Q: What does r²SCAN+rVV10 give for a vacuum-separated Hf0.5Zr0.5O2 (101) slab containing 2 cation planes and constructed from the tetragonal structure (space group P42/nmc) (indexed on a 3.6 × 3.6 × 5.2 Å cell, Hf and Zr in alternate planes, with 4 × (O replaced by 2 F) on each face per 45 Å² cell) (remark: not checked against measurements; the film left that phase as it relaxed, and what it became depends on the search)?
A: The mean bond length of F bound to 1 cation (at the face with the higher vacuum level) is 1.88 Å, the mean Bader charge of F bound to 1 cation (at the face with the higher vacuum level) is -0.64 e, the mean bond length of F bound to 2 cations (at the face with the higher vacuum level) is 2.11 Å, the mean Bader charge of F bound to 2 cations (at the face with the higher vacuum level) is -0.73 e, the mean bond length of F bound to 3 cations (at the face with the higher vacuum level) is 2.26 Å and the mean Bader charge of F bound to 3 cations (at the face with the higher vacuum level) is -0.78 e.

Task: estimate the HISS result for aluminum-site vanadium in aluminum nitride (AlN) (net spin 2 μB at charge 0 and 3 μB at charge -1) (remark: this method missed its lab check).
Answer: transition level above valence band (0/-1) 5.02 eV and transition level below conduction band (0/-1) 1.60 eV

Task: estimate the r²SCAN result for an O atom (bonded to 2 In and 3 Zn; to 2 In and 2 Zn without the defect; 2.54 Å from the defect) at an O vacancy holding one H (charge -1; as H on metal; the missing O was bonded to 1 In, 1 Ga and 2 Zn; nearest metals Zn at 1.3 Å, Ga at 1.9 Å, Zn at 1.9 Å, In at 2.6 Å and Ga at 3.2 Å) in amorphous InGaZnO4 quenched at 3 K/ps (remark: such values missed their lab check; a learned potential made the glass; it may ionize in a larger cell; metals trap two of the electrons, and in HSE06 such forms are almost never as stable as charge +1).
Answer: quadrupole coupling C_Q of ¹⁷O 0.67 MHz and field-gradient asymmetry η 0.61

Task: estimate the r²SCAN+rVV10 result for zinc blende ZnO doped with Ga on 8.33% of cation sites, charge-compensated by cation vacancies on 4.17% of cation sites (stress-free, one quasi-random Zn42Ga4O48 cell) (remark: not checked against measurements).
Answer: energy relative to the wurtzite phase 21.8 meV per formula unit

Q: What does HSE give for hafnium-site lanthanum in hafnium oxide (HfO2) (No. 29) (remark: less sure for a partly filled d or f shell; a charge may not be stable; the carriers may be the host's own; the host's gap may be too narrow; not checked against measurements)?
A: The transition level above valence band (+1/0) is 0.64 eV.

Task: estimate the GGA-PBEsol result for the band of the Ge-Si stretch of SiH3 bonded to Ge (one mode per cell) at the reacting site before the step SiH3* → SiH* + H2(g) (at two bonded surface atoms (Ge-SiH3 and Ge-H)) on otherwise H-covered Si(110) (1.3 nm² cell) (remark: not checked against measurements).
Answer: infrared intensity (per cell, field normal to the surface) 0.0 km/mol

Q: What does r²SCAN+rVV10 give for the reaction OH* + H2S → SH* + H2O (surface group's replacement) on hydroxylated wurtzite ZnO(0001) with 5.6×10¹⁴ cm⁻² bridging OH groups (1.08 nm² cell) (remark: not checked against measurements; the polar slab has an unscreened field; the product isn't quite the equation's)?
A: The reaction energy (from the separated reactants to the adsorbed products, before desorption) is -1.78 eV.

Q: What does rev-vdW-DF2 give for Zn(C2H5)2 on N(CH3)2-precovered Mo(110) (3.6 N(CH3)2/nm²) (1.12 nm² cell) (remark: this method missed its lab check on clean surfaces; the layer rearranges into a higher form than its reference, and a lower one may exist; an adsorbed state may be short-lived; it may split as it lands)?
A: The change in adsorption energy from the clean surface (positive if weaker) is 1.21 eV.

Q: What does r²SCAN on HSE06 geometries give for a defect pair of oxygen-site nitrogen and oxygen-site carbon in baddeleyite (zirconia) (charge +2, spin 1/2, on the O site with 3 Zr at a mean 2.09 Å and the O site with 3 Zr at a mean 2.09 Å, about C1 symmetry, nucleus: O with 4 Zr at 2.12 to 2.37 Å, 3.53 Å from the atom with the most spin)?
A: The quadrupole coupling eQVzz/h of ¹⁷O is -0.68 MHz and the net spin on the atom (in its Voronoi cell) is 0.011 electrons.

Task: estimate the RPBE//rev-vdW-DF2 result for the reaction Ru(dmbd)(CO)3* → Ru(dmbd)(CO)2* + CO* on Al-terminated RuAl(100) precovered with 22.3 Ru per nm² (1.61 nm² cell, dmbd: 2,3-dimethylbutadiene) (remark: the search may have missed a lower arrangement of the layer; it binds differently on the clean surface).
Answer: energy of the transition state less that on the clean surface, both relative to the gas -3.77 eV

Q: What does r²SCAN with HSE06 band edges give for aluminum-site cerium in CuAu-ordered Ga0.5Al0.5As (No. 115) (an ordered alloy) (remark: such peaks were too low in GaN; not checked against measurements)?
A: The emission peak if radiative (electron capture at charge +1) is 1.37 eV.

Q: What does DD-RSH-CAM give for Br on Te's site in 2H-MoTe2 (P63/mmc) (remark: this method missed its lab check)?
A: The highest stable charge is 1 e and the lowest stable charge is -1 e.

Q: What does r²SCAN on HSE06 geometries give for As on Si's site next to Ti on Si's site in 4H-SiC (P63mc) (4H polytype, charge 0, spin 1/2, on the hexagonal site of Si and the quasi-cubic site of Si, about Cs symmetry, nucleus: Ti with 4 C at 2.01 to 2.13 Å, part of the defect and with the most spin) (remark: transition-metal guests' couplings missed their lab check; the orbital term is left out, and may be large; in a test radical the isotropic part was over 25% off the all-electron value)?
A: The axial ⁴⁷Ti hyperfine coupling b (A∥ = a + 2b) is 10.7 MHz.

Task: estimate the optB88-vdW//rev-vdW-DF2 result for AlHF* → AlF* + H* on Pt(111) (remark: this method puts whole depositions too far uphill).
Answer: reaction energy (each species adsorbed separately) -1.31 eV

Task: estimate the HSE06 on r²SCAN+rVV10 geometries result for B1-phase GaN with Ca occupying 25% and Sn occupying 25% of cation sites (stress-free, one quasi-random Ga24Ca12Sn12N48 cell) (remark: the same calculation in r2SCAN+rVV10 missed its lab check).
Answer: energy relative to the wurtzite phase 320.1 meV per formula unit

Task: estimate the ωB97X-D3(BJ) result for the gas-phase reaction MoOF4 + Si(OSiH3)3 → MoOF3 + SiF(OSiH3)3 (second reactant: a molecular model of an E′ centre, which is a threefold Si with an unpaired electron; surface modeled: silica).
Answer: reaction entropy at 298 K and 1 bar 11.2 J/(mol K)

Q: What does r²SCAN give for C on As's site next to Sn on In's site in CuAu-I ordered InGaAs2 (P-4m2) (In and Ga in alternate (001) planes (the real alloy is mostly random), charge 0, Cs symmetry, local vibrational mode: the 2nd highest of 3)?
A: The isotope shift of the harmonic wavenumber (¹³C in place of ¹²C at the defect's C) is -19.2 cm-1.

Q: What does binary-encounter-Bethe (BEB) theory on G0W0 levels//ωB97X-D3(BJ) give for gaseous ScOF (name: fluorooxoscandium) (remark: not checked against measurements)?
A: The total electron-impact ionization cross section at 12 eV is 0.416 Å², the total electron-impact ionization cross section at 15 eV is 1.30 Å², the total electron-impact ionization cross section at 20 eV is 2.78 Å², the total electron-impact ionization cross section at 30 eV is 4.67 Å², the total electron-impact ionization cross section at 50 eV is 6.45 Å² and the total electron-impact ionization cross section at 70 eV is 7.10 Å².

Task: estimate the HSE06 on r²SCAN geometries result for a Zn atom (bonded to 4 O; 2.85 Å from the defect) at interstitial H (charge -1; as H on metal; nearest metals Ga at 1.5 Å, Zn at 2.8 Å, Zn at 2.9 Å, Ga at 3.1 Å and Ga at 3.2 Å) in amorphous Ga-Zn mixed oxide with a molar Ga-to-Zn ratio of 1:1 (remark: such values missed their lab check; a learned potential made the glass; usually not the lowest form at this charge).
Answer: quadrupole coupling C_Q of ⁶⁷Zn -25.3 MHz

Task: estimate the GGA-PBEsol result for the band of the antisymmetric C-H stretch of CH3 bonded to N (the highest in wavenumber of 3 such; one mode per cell) at the reacting site after the step SiMe3(NMe2) → SiMe3* + NMe2* on pristine (0001) face of beta-Si3N4 (1.5 nm² cell) (remark: such values missed their lab check in r2SCAN+rVV10; the product may have lower forms).
Answer: harmonic wavenumber 3072 cm-1

Q: What does r²SCAN+rVV10 give for antipolar orthorhombic (Pbca) ZrO2 with Ga on 6.25% of the cation sites and compensating vacancies on 1.56% of the O sites (clamped to the polar phase's (001) plane at +1% biaxial strain, in its own lowest orientation, one quasi-random Zr30Ga2O63 cell)?
A: The mean Bader charge of Ga is 2.00 e, the mean Bader charge of Zr is 2.69 e and the mean Bader charge of O is -1.34 e.

Q: What does r²SCAN+rVV10 give for Ru-for-Si substitutional defect at the coincidence heterointerface between C54 TiSi2(001) and two stacked graphene sheets (substituting on the most open Si site, one solute atom per 0.59 nm², matched at 1:4 surface cells, rotated by 0.1°, graphene strained by -2.8% and -3.4%, with a the shortest axis and c the longest) (remark: not checked against measurements; an idealized interface, with no sites tried inside the graphene)?
A: The segregation energy from a substitutional site in bulk TiSi2 (negative if bound) is -0.87 eV.

Q: What does dielectric-dependent r²SCAN hybrid on r²SCAN geometries give for Cl substituting for Te at the Zn core of a 30° Shockley partial in zinc telluride (ZnTe) (No. 216) (Burgers vector 1/6⟨112⟩, line along ⟨110⟩, glide plane (111), core structure: glide set, unreconstructed, one defect per 17.3 Å of line) (remark: the same calculation in r2SCAN missed its lab check in Si; includes the potential of a charged line, which depends on the cell)?
A: The binding energy to the dislocation (positive if they attract, Fermi level at mid-gap, charge -1 at the core and +1 in the bulk) is 0.39 eV.

Q: What does r²SCAN+rVV10 give for a 6-atom Nb cluster on bare MgO(100) (lowest form found, unreacted with the surface) (remark: this method missed its lab check)?
A: The binding energy per atom against isolated adatoms (positive if bound) is 2.73 eV, the energy to detach one atom as an isolated adatom is 3.76 eV, the energy per atom relative to the bulk metal is 2.37 eV, the binding energy per atom against free atoms (positive if bound) is 4.39 eV, the energy to split into adsorbed clusters of 4 and 2 atoms is 3.52 eV and the energy to split into adsorbed clusters of 3 and 3 atoms is 5.36 eV.